[r2SCAN ΔSCF on r2SCAN+rVV10 geometries] α-cristobalite SiO₂ (101) with silanol number αOH = 4.9 nm⁻² (single silanols), C atom (in C6H17HfN2O; bonded to 3 H and C; one of 2 alike) of the adsorbed product of the step O-Hf(NEtMe)3* + H2O → O-Hf(NEtMe)2(OH)* + HNEtMe (earlier: Hf(NEtMe)4 binds at O-H and loses NEtMe as HNEtMe), coverage 0.61 per nm² (remark: not checked against measurements; the product may have lower forms): C 1s XPS chemical shift with respect to C bonded to 3 H and one C in gaseous tetrakis(ethylmethylamido)hafnium = -0.42 eV, initial-state part of the C 1s shift (relative to C bonded to 3 H and C in gaseous Hf(NEtMe)4) = 0.18 eV, final-state (screening) part of the C 1s shift (relative to C bonded to 3 H and C in gaseous Hf(NEtMe)4) = -0.60 eV
[ωB97X-D3(BJ)] gaseous AlMe2(SH)⁺, doublet, cation of: dimethyl(sulfanyl)aluminium: zero-point energy correction = 2.180 eV
[HSE06+rVV10 on r2SCAN+rVV10 geometries] Sn single atom + 2 V_S (adjacent, both top layer) in free-standing 1H-WS₂ monolayer (remark: the same calculation in r2SCAN+rVV10 missed its lab check): binding energy at the most stable site, relative to the free atom (positive = bound) = 3.44 eV, transition-state energy relative to the isolated atom, for passage through the sheet = 2.51 eV, relative energy of the deepest site (zero: adatom on pristine sheet) = -2.45 eV, transition-state energy for passing through the sheet, relative to an adatom on the pristine sheet = 3.49 eV
[DFT-r2SCAN] an O vacancy with added H and F near the interface of amorphous HfO2 on amorphous In3GaZn2O8, 0.5 Å into the amorphous In3GaZn2O8 from interface 1 (remark: one site in one model; a lower structure may be missing; not checked against measurements): ΔE_pass vs. gas-phase H₂ and F₂ molecules, negative if exothermic, EF at the mid-gap of a-In₃GaZn₂O₈ = -5.54 eV, passivation reaction energy (negative if exothermic) from HF (Fermi level at mid-gap of amorphous In3GaZn2O8) = -2.72 eV
[HISS] diamond cubic Si (Fd-3m), interstitial Ta, net spin 3 μB at charge +2 and 2 μB at charge +1 (remark: the spin is unsure; such values missed their lab check): vertical photoluminescence energy for electron capture at charge +2 = 0.84 eV, vertical excitation energy from the defect level to the CBM, initial charge state +1 = 1.02 eV, vertical transition energy for radiative hole capture, initial charge state +1 = 0.40 eV, optical ionization energy (vertical) for hole detrapping from charge +2 = 0.57 eV
[r2SCAN+rVV10] rutile TiO2 with 2 Ga for Ti and 1 O vacancy in 8 formula units, lowest arrangement found, (110) film at +2% biaxial strain, space group P1 (remark: not checked against measurements; for one orientation of the dopants): ΔE_strain relative to the unstrained structure = 31.0 meV per formula unit, avg. in-plane stress (tensile +, compressive −) = 7.4 GPa
[DFT (LDA)] wurtzite GaN with Zn on 12.5% of the cation sites and Ti on 12.5% of the cation sites, stress-free, one quasi-random Ga36Zn6Ti6N48 cell, single domain (remark: not checked against measurements): stiffness tensor element c11 = 327 GPa, stiffness tensor element c12 = 143 GPa, stiffness tensor element c13 = 116 GPa, stiffness tensor element c33 = 335 GPa, stiffness tensor element c44 = 81 GPa
[LAK on r2SCAN geometries] a-InGaZnO₄, O atom (bonded to 3 In and 1 Zn; 3.25 Å from the defect) at an O vacancy (charge +2; the missing O was bonded to 2 In, 1 Ga and 1 Zn; nearest metals Ga at 2.1 Å, In at 2.4 Å, Zn at 2.6 Å, In at 2.8 Å and Zn at 3.2 Å) (remark: such values missed their lab check; a learned potential made the glass; includes a lasting rearrangement of the glass): ¹⁷O quadrupole coupling C_Q (eQV_zz/h) = -2.47 MHz
[HSE06 ΔSCF] SiO₂ layer on the (110) surface of silicon, O atom (bonded to 1 H at 0.99 Å and 2 Si at 1.74 to 1.88 Å; bonded to the added H; 1.0 Å into the amorphous SiO2 from the interface) at interstitial H (charge +1; 1.3 Å into the amorphous SiO2 from the interface) in a stack (remark: atoms' shifts narrowly missed their lab check; one small model of the interface): O 1s core-level shift relative to the same atom in the defect-free structure = 3.19 eV
[DFT-r2SCAN] rock salt ZnO with uncompensated vacancies on 4.17% of the O sites, stress-free, Zn48O46 cell (remark: the same calculation in HSE06 missed its lab check): calculated energy band gap (counting any defect levels) = 0.64 eV
[r2SCAN+rVV10] hydrogenated amorphous silicon carbide (SiC:H) with 42% H (modelled as Si40C44H60), reaction Si-C + NH3 → Si-NH2 + H-C of one molecule with one Si-C bond, at one 1.91 Å bond picked for a low transition state and for a low product, with the attacked Si bonded to 1 H and 3 C, and the leaving C to 1 H and 3 Si at angles of 101°, 103° and 131° to the bond (remark: the glass is a bond-switching model): ZPVE contribution to the reactant-complex energy (w.r.t. the infinitely separated molecule and glass) = 0.09 eV, ZPE of the transition state minus that of the free gas and the empty glass = 0.09 eV, ZPE correction to ΔE_rxn (relative to the separated gas molecule and glass) = 0.09 eV
[RPBE on rescaled r2SCAN geometries] Ti (P63/mmc), interstitial B, most stable site, B next to 6 Ti, B taken from B2H6 with release of H2 (remark: the same calculation in r2SCAN missed its lab check on heats of solution): heat of solution without zero-point correction = -0.19 eV, zero-point-corrected dissolution energy (zero-point term from r²SCAN) = -0.51 eV
[transition-state theory on optB88-vdW//r2SCAN+rVV10] amorphous HfO₂ surface with an OH density of 6.7 nm⁻², tetrakis(tert-butoxo)hafnium adsorbed on a full inhibitor layer of (dimethylamino)trimethylsilane (bound by SiMe3(NMe2) + H* → SiC3H9* + C2H7N; 2.5 per nm²), 1.19 nm² cell, gas at 10 Pa (remark: not checked against measurements; crowded by its periodic images; one patch of a glass that a learned potential made; with estimated vibrations): lg θeq for molecular adsorption at 250 °C, with no reactions considered = -4.4
[ωB97M-V/C-PCM//B3LYP-D4] the aqueous reaction HF + H6F2O4Si4 (SMILES F[Si]1(F)O[SiH2]O[SiH2]O[SiH2]O1) → SiF3(OSiH2OSiH2OSiH2OH), undissociated molecules at 1 mol/L in pure water, no explicit solvent (remark: checked against only a few measurements): Gibbs free energy of reaction at 25 °C = 12.9 kJ mol⁻¹
[ωB97M-V//ωB97X-D3(BJ)] gaseous GaMe(Me-amd)⁺, cation of: (N,N'-dimethylacetamidinato)(methyl)gallium: ground-state 2S + 1 value = 1
[optB88-vdW on rev-vdW-DF2 geometries] (110) face of bare tungsten, ordered monolayer of the alcohol C18H38O (R-OH → RO* + ½ H2, R = octadecyl), 3.54 molecules per nm², 1 per cell (remark: not checked against measurements; noisy by about 0.05 eV): work function Φ of the uncoated substrate = 5.07 eV